DFT results

- monoclinic LaAsP4 [P2_1/m], holes: HSE06 with spin–orbit coupling Seebeck coefficient at 900 K (doping 1e+18 per cm³) -86 μV/K, Seebeck coefficient at 900 K (doping 1e+19 per cm³) 402 μV/K, Seebeck coefficient at 900 K (doping 1e+20 per cm³) 322 μV/K, Seebeck coefficient at 900 K (doping 1e+21 per cm³) 131 μV/K
- orthorhombic Ba3GeO [Pnma]: r2SCAN+rVV10 and r2SCAN strongest infrared line 187 cm-1, strongest infrared line's intensity 532 km/mol, total infrared intensity 2823 km/mol, highest polar longitudinal frequency 306 cm-1